First-principles data

K$_{2}$BeO$_{2}$ (I4/mmm) was studied in evGW@r²SCAN, where its theoretical smallest direct gap equals 6.212 eV.